Calculated properties

Formula  Case  Functional  Remark  Result
amorphous HfO2 with 6.7 OH per nm²  reaction O-H* + Hf(NMe2)4 → O-Hf(NMe2)3* + HNMe2 (Hf(NMe2)4 = tetrakis(dimethylamido)hafnium) at a full inhibitor layer of butyl(dimethylamino)dimethylsilane (bound by SiMe2(nBu)(NMe2) + H* → SiC6H15* + C2H7N; 2.5 per nm²), less one molecule per cell,, 1.19 nm² cell, gas at 10 Pa  transition-state theory on HSE06-D3(BJ)//r2SCAN+rVV10  not checked against measurements; one patch of a glass that a learned potential made; with estimated vibrations  Arrhenius activation energy of the reaction from the adsorbed state (250 °C) 0.05 eV; log10 of the rate constant of the reaction from the adsorbed state in s⁻¹ (250 °C) 12.6; log10 of the reverse rate constant in s⁻¹ (250 °C) 7.8; log10 of the reaction probability per collision (250 °C) -5.5
amorphous SiO2 with 4.1 OH/nm²  reaction O-H* + Hf(NMe2)4 → O-Hf(NMe2)3* + HNMe2 (Hf(NMe2)4 = tetrakis(dimethylamido)hafnium) at a full inhibitor layer of (dimethylamino)dimethyl(octyl)silane (bound by SiMe2(nOct)(NMe2) + H* → SiC10H23* + C2H7N; 2.8 per nm²), 1.45 nm² supercell, gas pressure 10 Pa  transition-state theory on ωB97M-V//r2SCAN+rVV10  not checked against measurements; a higher saddle may lie on the way; an unconfirmed saddle; one patch of a glass that a learned potential made; the slab has a lower form; with estimated vibrations  Arrhenius activation energy of the reaction from the adsorbed state (250 °C) 2.45 eV; log10 of the rate constant of the reaction from the adsorbed state in s⁻¹ (250 °C) -13.7; log10 of the reaction probability per collision (250 °C) -22.7
TiN(111) capped by 1 ML O in the next-layer N positions, with one in three O bearing H  reaction O-H* + Ru(C6H6)(chd) → O-Ru(C6H6)(chd·H)* (Ru(C6H6)(chd) = (benzene)(1,3-cyclohexadiene)ruthenium), 0.93 nm² supercell, gas pressure 10 Pa  transition-state theory on r2SCAN+rVV10  this method missed its lab check on sticking probabilities; a lower path may exist; the saddle may be that of another motion  Arrhenius activation energy of the reaction from the adsorbed state (250 °C) 1.58 eV; log10 of the prefactor of the reaction from the adsorbed state in s⁻¹ (250 °C) 13.3; log10 of the rate constant of the reaction from the adsorbed state in s⁻¹ (250 °C) -1.9; log10 of the reverse rate constant in s⁻¹ (250 °C) 3.1; log10 of the forward rate per site in s⁻¹, ignoring the reverse reaction (250 °C) -7.1
clean Cu(111)  reaction AlHMe2 → AlMe2* + H* (AlHMe2 = hydridodimethylaluminium) at a full inhibitor layer of aniline (bound by aniline → C6H6N* + ½ H2; 5.4 per nm²), 1.48 nm² supercell, gas pressure 10 Pa  transition-state theory on rev-vdW-DF2//r2SCAN+rVV10  not checked against measurements; a lower path may exist; an inhibitor lifts off the surface, over an unknown barrier; from a constrained structure, not a true saddle; includes a rearrangement of the surface; the inhibitors move aside, over an unknown barrier; the top may be a constrained point on the way into the layer; with estimated vibrations  Arrhenius activation energy of the reaction from the adsorbed state (250 °C) 0.57 eV; log10 of the rate constant of the reaction from the adsorbed state in s⁻¹ (250 °C) 7.5; log10 of the reaction probability per collision (250 °C) -6.0